Computed values

Task: estimate the r²SCAN on r²SCAN+rVV10 geometries result for the adsorbed product of the step HfCl4 → HfCl3* + Cl* on Mo(110) with half a monolayer of O adsorbed at three-fold hollows in a (2×1) pattern (areal coverage of 0.89 per square nanometer) (remark: the product may have lower forms).
Answer: work function of the adsorbate-covered surface 5.23 eV

Task: estimate the rev-vdW-DF2 result for CH2OH_ad on N-term. ε-TaN(10-11) (remark: this method missed its lab check).
Answer: reaction energy to form it from the gases CH4, H2O and H2 -0.01 eV

Task: estimate the PBE0-D3(BJ)//ωB97X-D3(BJ) result for the gas-phase dissociative electron attachment e⁻ + Mo(NtBu)(NMe2)2 → Mo(NtBu)(NMe2)⁻ + NMe2 (remark: not checked against measurements; a ground state's spin is unsure).
Answer: E_th (thermochemical, 0 K) 2.30 eV

Q: What does PBE0-D3(BJ)/SMD//B3LYP-D4 give for Zn-O bond cleavage in Zn(OH)(H2O)2-OIn(OH)2(H2O) (a cluster model for In, Ga, Zn or Sn oxides such as IGZO or ITO) by HF2⁻ in aqueous solution (with 3 extra explicit water molecules and 1 M etchant, route where the new group first attaches to the metal) (remark: this method missed its lab check; the metal has fewer neighbors than in many solids, so may react far more easily than its film; the metal may hold too few waters; ωB97M-V's barriers on metals are below measured ones; forms with a further bridge, which can be much lower, were left out)?
A: The largest free energy barrier at 25 °C measured from the reactants or any preceding minimum is 40.0 kJ/mol and the log10 of the per-bond transition state theory rate in s⁻¹ at 25 °C in 1 M etchant is 5.8.

Task: estimate the r²SCAN on HSE06 geometries result for a C vacancy defect complexed with a Si vacancy defect in 4H-silicon carbide (space group P6_3mc) (4H polytype, charge -1, spin 1/2, on the quasi-cubic site of C and the quasi-cubic site of Si, about Cs symmetry, nucleus: Si with 4 C at 1.78 to 1.91 Å, 3.69 Å from the atom with the most spin, mean of 2 alike) (remark: the isotropic part lacks core polarization).
Answer: ²⁹Si Fermi contact term 5.52 MHz and anisotropic HF interaction constant b for ²⁹Si (defined by A∥ = a + 2b) -0.27 MHz

Q: What does LAK on r²SCAN geometries give for a Ga atom (bonded to 4 O at 1.81 to 1.90 Å) (the lower in coupling of 2 such) in amorphous InGaZnO_x (In/Ga/Zn molar ratio 2/3/1) (pristine, quenched model 2) (remark: such values missed their lab check; a learned potential made the glass)?
A: The ⁷¹Ga quadrupolar coupling constant C_Q is 15.6 MHz.

Task: estimate the r²SCAN+rVV10 result for the 180° domain wall on (100) in polar orthorhombic (Pca21) ZrO2 (with the tetragonal pattern reversed and the polar layers in register) (remark: not checked against measurements).
Answer: domain wall energy per unit area 249.1 mJ/m², E_b for whole-wall migration by one step, oxygen staying within its cation tetrahedron 877.1 mJ/m², threshold field E_th for barrierless rigid DW displacement at 0 K, O ions remaining in their cation tetrahedra 67 MV/cm, ΔP across the wall (O staying in its cation tetrahedron) 107.4 μC/cm2 and dilation across the domain wall -5 pm

Task: estimate the rev-vdW-DF2 result for solid Ru(C8H10O)(acac)2 (C8H10O has SMILES C1=CC2CC=CC(C1)O2) (molecular crystal, space group P-1, 2 formula units per primitive cell).
Answer: mass per unit volume 1.694 g/cc